carbon (C) (Fd-3m, No. 227), (v_{C} + Be_{C}) complex, charge +1, spin 1/2, about Cs symmetry, nucleus: Be with 6 C at 1.95 to 2.07 Å, part of the defect, 2.03 Å from the atom with the most spin | DD-PBE0 on HSE06 geometries (remark: may not be the lowest state of this charge) | isotropic part of the beryllium-9 hyperfine coupling tensor: 3.16 MHz | dipolar hyperfine coupling constant T of ⁹Be (A∥ = a_iso + 2T): -3.05 MHz | ⁹Be quadrupole coupling constant: 1.15 MHz | atomic spin population (Voronoi partitioning): 0.129 electrons
h-BN (P63/mmc), Al on B's site next to Be on B's site, at the measured lattice, charge +1, spin 1, about C1 symmetry, nucleus: Be with 3 N at 1.55 to 1.58 Å, part of the defect, 1.58 Å from the atom with the most spin | HSE06 hybrid DFT | isotropic part of the beryllium-9 hyperfine coupling tensor: 4.53 MHz | dipolar hyperfine coupling constant T of ⁹Be (A∥ = a_iso + 2T): -0.77 MHz | ⁹Be quadrupole coupling constant: 2.20 MHz | EFG asymmetry parameter η: 0.33 | atomic spin population (Voronoi partitioning): 0.001 electrons | s contribution to the site's PAW-sphere spin magnetisation: -0.007 electrons